{"formula": "AgLu2P2O", "sg": "C2/m", "xc": "DFT-r2SCAN", "mean distance from the Lu site to its first shell of neighbours [Å]": 2.220}
{"formula": "TlAuYLi", "sg": "F-43m", "xc": "DFT (LDA)", "volume [Å³/atom]": 19.1}
{"formula": "CrSi2", "sg": "Fddd", "case": "+3% biaxial strain in the (001) plane", "xc": "GAM", "lowest optical phonon at the zone centre (negative if imaginary) [cm⁻¹]": 197.8}
{"formula": "CsK3S2", "sg": "P-4m2", "xc": "TPSS", "calculated smallest direct gap [eV]": 2.578}
{"formula": "Au2MgCaSi", "sg": "I-4m2", "xc": "DFT-r2SCAN", "volume [Å³/atom]": 20.5}
{"formula": "Sn2CGe", "sg": "P63mc", "case": "(10-10) plane strained biaxially by -1.2%", "xc": "DFT-PBEsol", "remark": "without LO-TO splitting", "top optical phonon [cm-1]": 544}
{"formula": "Ag4Sr3BaSe6", "sg": "Cm", "xc": "DFT-HSE06", "mean distance from Ba to its 11 nearest neighbours [Å]": 3.515, "mean distance from Sr to its 11 nearest neighbours [Å]": 3.411}
{"formula": "NaAcSbH", "sg": "P-6m2", "xc": "DFT-PBEsol", "remark": "doubtful", "mean electronic relative permittivity": 11.68, "long-wavelength refractive index (mean over directions)": 3.418}